DFT results

Task: estimate the rev-vdW-DF2 result for the reaction Ru(C6H6)(chd)* → Ru(cyclo[CCHCHCHCHCH])(chd)* + H* on Ru(0001) precovered with 2.5 CN per nm² (1.59 nm² cell, chd: 1,3-cyclohexadiene).
Answer: breaking C-H bond distance at the TS 1.57 angstrom, absolute value of the transition-state imaginary frequency, frozen slab 854 cm^-1, Bader charge on the adsorbate in the transition state (net) 0.04 e and zero-point energy contribution to the forward activation barrier -0.14 eV

Task: estimate the rev-vdW-DF2 result for CH3CCH* → CH2CCH* + H* on Cu(111).
Answer: breaking C-H bond distance at the TS 1.69 angstrom, absolute value of the transition-state imaginary frequency, frozen slab 1086 cm^-1, Bader charge on the adsorbate in the transition state (net) -0.64 e and zero-point energy contribution to the forward activation barrier -0.18 eV

Task: estimate the rev-vdW-DF2 result for the reaction Mo((CH3)3CN)2(N(CH3)2)2* → Mo(CH3C(CH2)(CH3)N)((CH3)3CN)(N(CH3)2)2* + H* on Mo(110) precovered with 3.4 N(CH3)2 per nm² (slab area 1.75 × 10⁻¹⁴ cm² per cell) (remark: the layer rearranges into a higher form than its reference, and a lower one may exist).
Answer: breaking C-H bond distance at the TS 1.56 angstrom, absolute value of the transition-state imaginary frequency, frozen slab 1079 cm^-1, Bader charge on the adsorbate in the transition state (net) -1.68 e and zero-point energy contribution to the forward activation barrier -0.02 eV

Task: estimate the rev-vdW-DF2 result for the reaction CpH* → (Cp)* + H* on Rh(111) precovered with 7.9 CO per nm² (slab area 1.01 × 10⁻¹⁴ cm² per cell).
Answer: breaking C-H bond distance at the TS 1.37 angstrom, absolute value of the transition-state imaginary frequency, frozen slab 387 cm^-1, Bader charge on the adsorbate in the transition state (net) 0.24 e and zero-point energy contribution to the forward activation barrier -0.15 eV

Task: estimate the rev-vdW-DF2 result for the reaction Ir(chd)* → Ir(cyclo[CH2CHCHCHCHCH])* + H* on Ir(111) (chd: 1,3-cyclohexadiene).
Answer: breaking C-H bond distance at the TS 1.53 angstrom, absolute value of the transition-state imaginary frequency, frozen slab 559 cm^-1, Bader charge on the adsorbate in the transition state (net) 0.26 e and zero-point energy contribution to the forward activation barrier -0.19 eV